At the r2SCAN+U+rVV10 level, rubidium lithium cobalt bromide (Rb<sub>3</sub>LiCo<sub>2</sub>Br<sub>8</sub>) (P-3m1) shows a nearest neighbours (Co–Br) of 2.36 Å, a nearest neighbours (Li–Br) of 2.70 Å and a nearest neighbours (Rb–Br) of 3.25 Å.
At the DFT-r2SCAN level, barium ruthenium tantalum oxide (Ba<sub>4</sub>Ru<sub>3</sub>TaO<sub>12</sub>) (R-3m) shows a nearest neighbours (Ta–O) of 1.99 Å, a nearest neighbours (Ru–O) of 2.00 Å and a nearest neighbours (Ba–O) of 2.79 Å.